Computed values

Formula	Case	Functional	Mean Bader charge on La atoms [e]	Mean Bader charge on Hf atoms [e]	Mean Bader charge on Zr atoms [e]	Mean Bader charge on O atoms [e]
lanthanum-doped Hf₀.₅Zr₀.₅O₂ in the polar Pca2_1 phase, La on 12.5% of cation sites with compensating V_O on 3.12% of O sites	epitaxially strained to the (111) plane of the polar phase at 0% biaxial strain, in its own lowest-energy orientation, single Hf₁₄Zr₁₄La₄O₆₂ SQS	r2SCAN+rVV10	2.15	2.73	2.67	-1.36